Calculated properties

compound & symmetry & system & functional & remark & result \\
\hline
atomic S on the N-terminated ε-TaN(10-11) surface & - & 1.2 × 10¹⁴ S atoms/cm², lowest-energy position & BEEF-vdW on rescaled rev-vdW-DF2 geometries & the same calculation in rev-vdW-DF2 missed its lab check on pure metals & adsorption energy Ead of sulfur with μ_S = E(H2S) − E(H2) (gas-phase molecules, Ead < 0 exothermic) -2.94 eV \\
SOCl2 on clean monoclinic HfO2(-111) & - & molecular adsorption, coverage 0.76 nm⁻² & ωB97M-V//r2SCAN+rVV10 & not checked against measurements; partly dissociated, with a bond stretched by over 18%; at best metastable, as a reacted form is lower in r2SCAN+rVV10 & adsorption energy (negative if bound) -2.12 eV \\
layered hexagonal AlN, held flat, with Hf substituted on 6.25% of cation sites and 2.08% of cation sites left vacant for charge compensation & - & on a wurtzite-phase (0001) template at +3% epitaxial strain, single quasirandom Al44Hf3N48 supercell & HSE06 on r2SCAN+rVV10 geometries & this method missed its lab check & calculated band gap (counting any defect levels) 4.05 eV \\
a shorted capacitor of wurtzite Al0.67Sc0.33N (0001) between Ti-ended TiN(111) electrodes & - & 8 cation planes thick, ordered alloy with zigzag chains of the rarer cation, rock-salt TiN strained to fit the film, single domain, with 1/3 O added for each outermost cation at its top interface, polarized toward the top interface & PBEsol on r2SCAN+rVV10 geometries & not checked against measurements; the electrode is strained by up to 5.6%; includes any change in the interface's reconstruction & uncorrected reaction energy for adding oxygen to the stoichiometric interface from O2 at 0 K -4.86 eV per O added \\
a single Ni adatom on Mo(211) & - & - & r2SCAN+rVV10 & the slab's magnetism may be an artefact & distance to the closest Mo atom at the energetically most favorable site 2.36 Å; vertical adatom height in the most favourable adsorption site, referenced to the clean surface's outermost atom 0.97 Å; Bader charge at the lowest-energy site -0.49 e; abs(μ_spin) on the adatom (Hirshfeld, lowest site) 0.01 μB \\
cubic Y2O3 & Ia-3 & Hf on Y's site next to N on O's site, charge +1, spin 1/2, on the Y site with 6 O at a mean 2.28 Å, about C1 symmetry, nucleus: N with 1 Hf at 2.14 Å and 3 Y at 2.40 to 2.50 Å, part of the defect and with the most spin & hybrid DFT (HSE06) & - & isotropic part of the nitrogen-14 hyperfine tensor 16.4 MHz; dipolar hyperfine coupling T of ¹⁴N (A∥ = A_iso + 2T) 36.1 MHz; ¹⁴N NQCC 6.12 MHz; asymmetry parameter of the electric-field-gradient (EFG) tensor 0.15; spin density integrated over the atom's Voronoi cell 0.853 electrons; PAW-sphere s spin population of the atom 0.016 electrons \\
alpha-Al2O3 & - & complex of calcium incorporated on the aluminum sublattice and nitrogen incorporated on the oxygen sublattice (CaAl–NO), charge +1, spin 1/2, about C1 symmetry, nucleus: N with 1 O at 1.42 Å, 2 Al at 1.88 to 1.90 Å and 1 Ca at 2.40 Å, part of the defect and with the most spin & PBEsol on HSE06 geometries & this charge is never the stable one & isotropic part of the nitrogen-14 hyperfine tensor 21.1 MHz; dipolar hyperfine coupling T of ¹⁴N (A∥ = A_iso + 2T) 29.1 MHz; ¹⁴N NQCC -6.21 MHz; spin density integrated over the atom's Voronoi cell 0.521 electrons \\
amorphous InGaZnO4 with 6.9 OH per nm² & - & O atom (in a molecule with no bond to the surface; bonded to H and O; donating an H bond to O; one of 2 alike) of intact adsorbed H2O2, coverage 0.86 per nm² & PBEsol ΔSCF on r2SCAN+rVV10 geometries & not checked against measurements; one small patch, and a learned potential made the glass; the surface is metastable, as it has a lower form; less sure, as electrons probably drifted into a level that the hole pulls down & ΔEB(O 1s) relative to gas-phase H2O2 (O bonded to H and O) -3.19 eV \\
gallium zinc oxide (amorphous, 1 Ga per 5 Zn) & - & Zn atom (with a share of the trapped electrons; neighbours O at 1.92, 2.06 and 2.15 Å; nearest metal Zn at 2.45 Å; 2.76 Å from the defect) at interstitial H (charge -1; as a hydroxyl; nearest metals Zn at 2.5 Å, Zn at 2.6 Å, Zn at 2.7 Å, Zn at 2.8 Å and Zn at 2.9 Å) & HSE06 ΔSCF on r2SCAN geometries & not checked against measurements; a learned potential made the glass; metals trap two of the electrons, and in HSE06 such forms are almost never as stable as charge +1; includes a lasting rearrangement of the glass; without the cell's charged background, about 0.2 eV higher per unit of positive charge & Zn 2p BE shift vs. mean Zn BE of the defect-free film 0.15 eV \\
C substituting for O together with added H near the amorphous SiO2/amorphous InGaZnO4 interface (structural model 2) & - & in the amorphous InGaZnO4, 1.9 Å away from interface 1 & hybrid DFT (HSE06) & one site in one model; one charge is only metastable; the glass itself may hold the carrier; its depth differs with its charge; this method missed its lab check & Fermi level above the amorphous InGaZnO4 VBM at which charge states +1 and 0 have equal formation energy 3.08 eV \\
HO2⁻-driven aqueous oxidation of Si-H in the SiH(NH2)2-H model cluster of hydrogen-rich nitride or polysilazane & - & 3 extra explicit H2O, [etchant] = 1 M, multistep oxidation pathway & LC-ωPBE-D3(BJ)/SMD//B3LYP-D4 & this method missed its lab check; probably overstates the barrier, as another protonated group would leave first & free energy of activation ΔG_act (25 °C, max. rise from reactants or any prior minimum) 94.0 kJ/mol; per-bond log10 TST rate (rate in s⁻¹) for 1 M etchant at T = 25 °C -3.7 \\
rhombohedral perovskite LaAlO3 & - & cobalt incorporated on the aluminum sublattice (CoAl), total magnetization (μB): 3 for q = -1, 2 for q = -2 & hybrid DFT (HSE06) & - & double acceptor level (-/2-) above Ev 5.18 eV; double acceptor level (-/2-) below Ec 0.29 eV \\
4H-SiC(0001), with one H on each top Si atom & - & etch step (*C)3Si• + SF6(g) → (*C)3SiF + SF5(g) (the dangling bond taking F from SF6), 0.98 nm² cell & rev-vdW-DF2//r2SCAN+rVV10 & not checked against measurements; on the hexagonally stacked one of this polytype's two terraces & binding energy of the reactant to the surface (negative if bound) -0.16 eV; relative energy of the separated products (separated reactants = 0) -2.39 eV; reaction energy from separated reactants to adsorbed products -2.66 eV; E_des of the gaseous product 0.26 eV \\
monoclinic ZrO2 & P21/c & complex of hafnium incorporated on the zirconium sublattice and nitrogen incorporated on the oxygen sublattice (HfZr–NO), charge 0, spin 1/2, on the O site with 3 Zr at a mean 2.09 Å, about C1 symmetry, nucleus: O with 3 Zr at 2.17 to 2.27 Å and 1 Hf at 2.24 Å, 2.96 Å from the atom with the most spin & r2SCAN on HSE06 geometries & this charge is never the stable one & e²qQ/h for ¹⁷O -0.88 MHz; spin density integrated over the atom's Voronoi cell 0.015 electrons \\
interstitial Sb in amorphous La2O3 & - & +3 charge state, average over supercells & DD-PBE0 on r2SCAN geometries & not checked against measurements; a learned potential made the glass; a saddle is unconfirmed; a lower path may be missing; the glass settles at the lowest site, which raises the barrier & barrier for 10 Å migration out of its deepest site 7.20 eV \\
amorphous In-Ga-Zn oxide (In:Ga:Zn = 4:1:1) & - & Ga atom (bonded to 5 O; 3.79 Å from the defect) at an O vacancy with one H 3.5 Å away (charge -1; as H on metal; the missing O was bonded to 2 In and 1 Ga; the metals nearest to the vacant site are In at 1.7 Å, In at 1.8 Å, In at 2.1 Å, In at 3.0 Å and In at 3.6 Å) & HSE06 on r2SCAN geometries & such values missed their lab check; a learned potential made the glass; it may ionize in a larger cell; metals trap two of the electrons, and in HSE06 such forms are almost never as stable as charge +1 & ⁷¹Ga quadrupolar coupling constant C_Q -6.8 MHz \\
OH-terminated α-cristobalite SiO2(101), 4.9 single SiOH/nm² & - & reaction O-Hf(NEt2)3* + H → O-Hf(NEt2)2* + HNEt2 (ligand's removal by a hydrogen atom; following O-H* + Hf(NEt2)4 → O-Hf(NEt2)3* + HNEt2; the grafted Hf is bonded to one O and one OH of the surface), A = 1.63 nm² per surface cell & ωB97M-V//r2SCAN+rVV10 & not checked against measurements & reaction energy after desorption of the gaseous product, relative to the separated reactants 0.22 eV; reaction energy from separated reactants to adsorbed products, before desorption -0.47 eV; energy required to desorb the gaseous product 0.69 eV \\
RuH2(PF3)3 + HI → RuH3I(PF3)3 (gas phase, oxidative addition) & - & - & ωB97X-D3(BJ) & a species has a lower, rearranged form & product I-H distance for the bond that was broken 3.03 Å; Mayer bond order between the formerly bonded I and H atoms in the product 0.02; length of the newly formed Ru–I bond in the product 2.70 Å; Mayer bond order between the newly bonded Ru and I atoms in the product 0.86; length of the newly formed Ru–H bond in the product 1.63 Å; Mayer bond order between the newly bonded Ru and H atoms in the product 0.68 \\
monoclinic Ga2O3 & - & complex of iron incorporated on the gallium sublattice and magnesium incorporated on the gallium sublattice (FeGa–MgGa), charge 0, spin 2, on the Ga site with 6 O at a mean 2.00 Å and the Ga site with 6 O at a mean 2.00 Å, about C1 symmetry, nucleus: O with 2 Ga at 1.87 to 1.99 Å and 1 Fe at 1.89 Å, 1.89 Å from the atom with the most spin & PBEsol on HSE06 geometries & - & ¹⁷O isotropic hyperfine coupling constant -8.70 MHz; anisotropic ¹⁷O hyperfine coupling constant b (A∥ = a + 2b) -3.03 MHz; e²qQ/h for ¹⁷O 4.59 MHz; spin density integrated over the atom's Voronoi cell 0.113 electrons \\
indium zinc oxide (amorphous, 1 In per 2 Zn) & - & O atom (bonded to 2 In and 2 Zn; 3.68 Å from the defect) at interstitial H (charge +1; as a hydroxyl; nearest metals Zn at 2.5 Å, Zn at 2.5 Å, Zn at 2.7 Å, Zn at 2.7 Å and In at 2.8 Å) & LAK on r2SCAN geometries & such values missed their lab check; a learned potential made the glass & C_Q (e²qQ/h) of ¹⁷O 2.55 MHz \\
amorphous In-Zn oxide (In:Zn = 2:1) & - & Zn atom (bonded to 4 O at 1.93 to 1.99 Å), defect-free, quenched sample 8 & LAK on r2SCAN geometries & such values missed their lab check; a learned potential made the glass & ⁶⁷Zn quadrupole coupling C_Q (eQV_zz/h) -15.3 MHz \\
Ge impurity in the Σ5 (001) twist GB of fcc Rh & - & substitutional at the most open Rh site, one solute per 0.72 nm² & DFT (r2SCAN) & this method missed its lab check & segregation energy relative to a substitutional site in bulk Rh (negative = favorable segregation) -0.06 eV \\
otherwise H-terminated GaN(0001) & - & reaction GeH4(g) + NH2* → NH(GeH3)* + H2(g) (exchange with a surface group; the two bonds swap partners) at a surface Ga atom, three-quarters of the surface atoms H-terminated, an adjacent Ga among them, A = 1.05 nm² per cell & ωB97M-V//r2SCAN+rVV10 & not checked against measurements; the surface rearranged as it relaxed & binding energy before reaction (negative if bound) -0.63 eV; reaction energy after desorption of the gaseous product, relative to the separated reactants -0.01 eV; reaction energy from separated reactants to adsorbed products, before desorption -0.27 eV; energy required to desorb the gaseous product 0.27 eV \\
AlSb & - & oxygen incorporated on the antimony sublattice (OSb), off-centre O configuration with q = +1, phonon–electron scattering omitted & r2SCAN + T-matrix and Boltzmann transport & this method missed its lab check on dopants that give free carriers; the defect's scattering is probably a little low & κph (T = 300 K, n_def = 1 × 10¹⁷ cm⁻³) 62.3 W/m-K; κL at 300 K with 1 × 10¹⁸ defects/cm³ 58.0 W/m-K; κL at 300 K with 1 × 10¹⁹ defects/cm³ 38.2 W/m-K; κL at 300 K with 1 × 10²⁰ defects/cm³ 14.1 W/m-K \\
zircon-type ZrSiO4 & - & oxygen divacancy (VO–VO), charge -3, spin 1/2, about C1 symmetry, nucleus: O with 1 Si at 1.62 Å and 2 Zr at 2.11 to 2.28 Å, 2.28 Å from the atom with the most spin & hybrid DFT (HSE06) & - & ¹⁷O isotropic hyperfine coupling constant -5.00 MHz; anisotropic ¹⁷O hyperfine coupling constant b (A∥ = a + 2b) -3.81 MHz; e²qQ/h for ¹⁷O -3.16 MHz; asymmetry parameter of the electric-field-gradient (EFG) tensor 0.73; spin density integrated over the atom's Voronoi cell 0.040 electrons; PAW-sphere s spin population of the atom 0.001 electrons \\
CeO2 & Fm-3m & fluorite-type structure, in tension along [100], other stresses relaxed & DFT (r2SCAN) & run without spin, though a magnetic state lies lower at the highest stress & min. phonon freq. (5% tensile strain, small-supercell q-points, excl. Γ acoustic modes, imaginary if < 0) 1.75 THz \\
interstitial H near the interface of GeO2 on Ge(001) & - & 0.3 Å into the amorphous GeO2 from interface 1, bonded to 1 O at charge +1, bonded to 1 Ge at charge -1 & hybrid DFT (HSE06) & one site in one model; shallow levels aren't counted; includes a wider rearrangement of the stack & charge state of lowest formation energy with EF at the germanium valence band edge 1 e; stable charge state with the Fermi level at the conduction band minimum of Ge -1 e \\
La2Si2O7 in the amorphous state & - & reaction Si-O + H2 → Si-H + H-O of one molecule with one Si-O bond, at a representative 1.63 Å Si–O bond, with the attacked Si coordinated by 4 O, and the leaving O by 1 Si and 2 La at 103° and 134° to that bond & r2SCAN on r2SCAN+rVV10 geometries & the same calculation in r2SCAN+rVV10 missed its lab check on reaction energies; a learned potential made the glass; other bonds change too; the search is unsure in glasses with a metal & reaction energy relative to the gas-phase molecule and the pristine glass (negative = exothermic) 2.24 eV \\
gaseous SiHCl2Br & - & name: bromodichlorosilane & binary-encounter-Bethe (BEB) theory on G0W0 levels//ωB97X-D3(BJ) & not checked against measurements & total electron-impact ionization cross section Q_ion(100 eV) 13.1 Å²; total electron-impact ionization cross section Q_ion(200 eV) 9.95 Å²; total electron-impact ionization cross section Q_ion(500 eV) 5.61 Å²; total electron-impact ionization cross section Q_ion(1000 eV) 3.34 Å² \\
otherwise H-covered Si(001)-2×1 with rebonded SB steps & - & reaction In(CH3)3(g) → In(CH3)2* + CH3* (dissociative adsorption) at two neighbouring rebonded atoms at a step's foot (bare Si and bare Si), 4.73 nm² cell & r2SCAN+rVV10 & not checked against measurements & binding energy before reaction (negative if bound) -0.81 eV; product energy referenced to the separated reactants -3.29 eV \\
interstitial H in amorphous SnO2 & - & 156-atom sample no. 3, Fermi level at the conduction band minimum, against ½H2 & hybrid DFT (HSE06) & a learned potential made the glass; the activation energy is too high, to judge by measurements on In-Ga-Zn oxides & combined formation (lowest) and long-range migration energy, E_f + Eb, in the +1 charge state -0.62 eV \\
ordered Hf0.5Zr0.5O2 & Cmmm & cobalt in an interstitial position (Co_i) & hybrid DFT (HSE06) & a lower state may be missing; less sure for a partly filled d or f shell; the host's gap may be too narrow; this method missed its lab check & triple donor level (3+/2+) above Ev 1.48 eV; triple donor level (3+/2+) below Ec 3.88 eV; double donor level (2+/+) above Ev 3.23 eV; double donor level (2+/+) below Ec 2.13 eV; transition level (+/-) above Ev 4.99 eV; transition level (+/-) below Ec 0.37 eV \\